First-principles data

When strontium lanthanum cobalt hydride (Sr₃LaCo₂H₁₂) in Pn3̄m, #224 (wavelength: 555, thickness: 200) is calculated with r2SCAN meta-GGA, the b* value is 10, the metric chroma (C*) is 11, the solar absorptance of a flat surface is 80 %, the visible light transmission (VLT) at 200 nm film thickness is 2 %, the hyperbolic bandwidth is 0.00 eV and the reflectivity difference ΔR between polarisations at λ = 555 nm is 0 points.
When intermetallic Rh₂Ir in P6₃/mmc, #194 (wavelength: 633, thickness: 10) is calculated with DFT (PBEsol), the b* value is 4, the metric chroma (C*) is 4, the solar absorptance of a flat surface is 19 %, the visible light transmission (VLT) at 10 nm film thickness is 10 %, the hyperbolic bandwidth is 0.00 eV and the reflectivity difference ΔR between polarisations at λ = 633 nm is 6 points.
When K2Cd17 in R-3m (wavelength: 633, thickness: 10) is calculated with DFT (PBEsol), the b* value is 1, the metric chroma (C*) is 1, the solar absorptance of a flat surface is 17 %, the visible light transmission (VLT) at 10 nm film thickness is 24 %, the hyperbolic bandwidth is 0.00 eV and the reflectivity difference ΔR between polarisations at λ = 633 nm is 2 points.
When Ba3La2Ge2Se4 in R-3m (wavelength: 555, thickness: 200) is calculated with DFT (PBEsol), the b* value is -2, the metric chroma (C*) is 4, the solar absorptance of a flat surface is 65 %, the visible light transmission (VLT) at 200 nm film thickness is 1 %, the hyperbolic bandwidth is 0.00 eV and the reflectivity difference ΔR between polarisations at λ = 555 nm is 3 points.